Calculated properties

Hf2TiC3 (P2/m), Sc substituting for Hf (site 2 of 3), 25% Sc / PBEsol / lattice constant a 5.524 Å / unit-cell parameter b 3.190 Å / unit cell dimension c 7.829 Å / average distance from the dopant site to its 6 nearest neighbors 2.324 Å / change in cell volume per atom -0.066 %
Fe5CoNi4 (P2/m) / PBEsol / lattice constant a 4.313 Å / unit-cell parameter b 2.461 Å / unit cell dimension c 10.24 Å / density ρ 8.859 g/cc / ⟨dNN⟩ 2.461 Å / lattice parameter β (conventional cell) 98.69 °
TiPtSe2Te2, Cl_{Te} (next to 3 Ti) in a sheet, 1 in every 8 substituted / PBEsol / lattice constant a 3.729 Å / vertical height h between the lowest and highest atoms 9.119 Å / average distance from the dopant site to its 3 nearest neighbors 2.567 Å / ΔA_atom/A_atom -2.625 %
HfZrO4 (P21/m) / PBE / lattice constant a 5.254 Å / unit-cell parameter b 3.607 Å / unit cell dimension c 7.209 Å
6H-SiC (P63mc), B_{C} (site 2 of 3), 1 in every 24 substituted / PBEsol / lattice constant a 3.085 Å / unit cell dimension c 15.20 Å / average distance from the dopant site to its 4 nearest neighbors 1.946 Å / change in cell volume per atom 0.905 %
Y2GaAlO6 (R3) / PBEsol / lattice constant a 5.275 Å / unit cell dimension c 14.30 Å
wurtzite MgO / PBEsol / lattice constant a 3.301 Å / unit cell dimension c 5.016 Å / density ρ 2.828 g/cc / ⟨dNN⟩ 1.974 Å / shortest nearest-neighbor distance 1.974 Å; vs measured: MgO (Fm-3m): density 3.58 g/cm³ (Irtran 5)
Si2GeSn (R3m), Bi substituting for Sn, 1 in 7 / PBEsol / lattice constant a 4.074 Å / unit cell dimension c 20.14 Å / average distance from the dopant site to its 4 nearest neighbors 2.684 Å / change in cell volume per atom 0.725 %